First-principles data

Im-3m W(110) on F-43m ZrCoBi(110) by r2SCAN+rVV10 => shortest distance across 2.54 Å, interface dipole 1.76 eV
NiAl(110) [Pm-3m]/Cs₂SnCl₆(110) [Fm-3m] interface by r2SCAN+rVV10 => shortest distance across 2.29 Å, interface dipole 0.50 eV
MoSi₂(001) [I4/mmm]/MoS₂(0001) [R3m] interface by r2SCAN+rVV10 => shortest distance across 2.62 Å, interface dipole -0.33 eV
TaB₂(10-12) [P6/mmm]/BaTiO₃(100) [P4mm] interface by r2SCAN+rVV10 => shortest distance across 1.98 Å, interface dipole -0.23 eV
VN(100) [Fm-3m]/Cu₃NbSe₄(100) [P-43m] interface by r2SCAN+rVV10 => shortest distance across 1.89 Å
Nb(100) [Im-3m]/CaPtF₆(11-20) [R-3] interface by r2SCAN+rVV10 => shortest distance across 1.98 Å, interface dipole -2.84 eV
Th(111) [Fm-3m]/HfSiO₄(110) [I4₁/amd] interface by r2SCAN+rVV10 => shortest distance across 2.33 Å, interface dipole -0.46 eV
TiGe₂(010) [Fddd]/MgAl₂C₂(0001) [P-3m1] interface by r2SCAN+rVV10 => shortest distance across 2.06 Å, interface dipole 1.22 eV
PbClF(001) [P4/nmm]/C(100) [Fd-3m] interface by r2SCAN+rVV10 => shortest distance across 2.96 Å
P4/mmm FePd(100) on Pnma SrTa2O6(100) by r2SCAN+rVV10 => shortest distance across 2.05 Å, interface dipole 0.75 eV
Sr₃Ti₂O₇(001) [I4/mmm]/Si₃Ge(110) [P-4m2] [diamond structure (100)] interface by r2SCAN+rVV10 => shortest distance across 1.68 Å, interface dipole -3.86 eV
ScB₁₂(110) [Fm-3m]/InGaAs₂(100) [P-4m2] [zincblende (110)] interface by r2SCAN+rVV10 => shortest distance across 2.03 Å, interface dipole 0.95 eV
Ta₂N(10-10) [P-31m]/Ca₂Ga₂O₅(010) [Ima2] interface by r2SCAN+rVV10 => shortest distance across 1.95 Å, interface dipole 0.61 eV
Fm-3m Au(111) on C2/m In2Ge2O7(010) by r2SCAN+rVV10 => shortest distance across 2.33 Å, interface dipole -0.10 eV
Fm-3m Cu(100) on I4/mmm Sr2ZnN2(001) by r2SCAN+rVV10 => shortest distance across 1.96 Å, interface dipole 3.41 eV
LiZn(111) [Fd-3m]/ZrO₂(100) [Pca2₁] interface by r2SCAN+rVV10 => shortest distance across 1.77 Å, interface dipole -1.01 eV
Fd-3m LaNi2(110) on F-43m InAs(110) by r2SCAN+rVV10 => shortest distance across 2.26 Å, interface dipole -2.08 eV
P42/mnm RuO2(100) on R-3m Bi4Te3(10-14) by r2SCAN+rVV10 => shortest distance across 2.14 Å, interface dipole 1.52 eV
YPt₃(100) [Pm-3m]/CaCd₂P₂(10-11) [P-3m1] interface by r2SCAN+rVV10 => shortest distance across 2.30 Å, interface dipole 1.76 eV
BAs(110) [F-43m]/Pb₂ZrTiO₆(100) [I4mm] [perovskite (110)] interface by r2SCAN+rVV10 => shortest distance across 1.39 Å
Fm-3m HfN(100) on Pm-3m CsCl(110) by r2SCAN+rVV10 => shortest distance across 2.89 Å, interface dipole 1.45 eV
Fe(100) [Im-3m]/VN(100) [Fm-3m] interface by r2SCAN+rVV10 => shortest distance across 1.90 Å, contact potential 0.04 eV
P63/mcm Hf5Si3(10-10) on F-43m ZnSe(110) by r2SCAN+rVV10 => shortest distance across 2.53 Å, interface dipole -0.63 eV
Fd-3m ScNi2(100) on P21/c ZrO2(11-1) by r2SCAN+rVV10 => shortest distance across 1.86 Å, interface dipole 0.58 eV
TlF(100) [Pbcm]/C(110) [Fd-3m] interface by r2SCAN+rVV10 => shortest distance across 3.26 Å
Mn₂Au(001) [I4/mmm]/VN(100) [Fm-3m] interface by r2SCAN+rVV10 => shortest distance across 1.91 Å
TiSi₂(010) [Fddd]/BiSe₂(100) [C2/m] interface by r2SCAN+rVV10 => shortest distance across 2.34 Å, interface dipole -0.77 eV
Mo(100) [Im-3m]/CuAlTe₂(001) [I-42d] interface by r2SCAN+rVV10 => shortest distance across 2.66 Å, interface dipole -1.36 eV
WTe₂(001) [Pmn2₁]/HfZrO₄(110) [P-1] [baddeleyite (110)] interface by r2SCAN+rVV10 => shortest distance across 2.91 Å, interface dipole -0.16 eV
P63/mmc Sr(0001) on F-43m BAs(110) by r2SCAN+rVV10 => shortest distance across 2.72 Å, interface dipole -2.25 eV
Bi₂Ru₂O₇(111) [Fd-3m]/LaOF(101) [P4/nmm] interface by r2SCAN+rVV10 => shortest distance across 2.17 Å, interface dipole 0.77 eV
BaPd(010) [Cmcm]/GaSe(0001) [P-6m2] interface by r2SCAN+rVV10 => shortest distance across 3.39 Å, interface dipole -1.52 eV